PBE0 predicts that ordered K₁.₇₅Na₀.₂₅O in Imm2, orthorhombic (remark: doubtful: it includes the strain energy of another functional's geometry) has a mixing enthalpy with respect to P42/mnm K₂O and P42/mnm Na₂O of 12.61 meV/atom.

LDA gives ordered K₁.₂₅Na₀.₇₅O in Imm2, orthorhombic (remark: doubtful: it includes the strain energy of another functional's geometry) a mixing enthalpy with respect to P42/mnm K₂O and P42/mnm Na₂O of 13.66 meV/atom.